Computed values

Calculations on Ca2Au3Ga5 [Cmc21, orthorhombic] with r2SCAN meta-GGA yield a shortest Au–Ga bond length of 2.59 Å, a closest Ga–Ga contact distance of 2.63 Å, a shortest Ca–Au bond length of 2.99 Å and a shortest Ca–Ga bond length of 3.04 Å.
With r2SCAN+rVV10, we obtain for La8As3SeS4 [R-3m, rhombohedral] a shortest La–S bond length of 2.95 Å, a shortest La–As bond length of 3.02 Å and a shortest La–Se bond length of 3.06 Å.